Simulation summary

With PBEsol, we obtain for ordered Na0.5Li0.5Se [P63/mmc] a hole effective mass (harmonic mean over directions) of 0.658 m_0. Calculations on GeSn3S5Se3 [Pm] (+0.8% isotropic strain within the (001) plane) with r²SCAN (remark: doubtful: the k-points may have missed a band edge, or a crossing of bands) yield a hole effective mass (harmonic mean over directions) of 0.687 m_0. With rev-vdW-DF2, we obtain for ordered WSe0.75Te1.25 [P3m1] a hole effective mass (harmonic mean over directions) of 1.553 m_0. Calculations on HfZrSn2S8 [Pm] (+2% biaxial strain in the (001) plane) with PBE+D3(BJ) yield a hole effective mass (harmonic mean over directions) of 0.639 m_0, an E_strain of 4.798 meV atom⁻¹ and an average in-plane stress (tensile positive) of 1.656 GPa.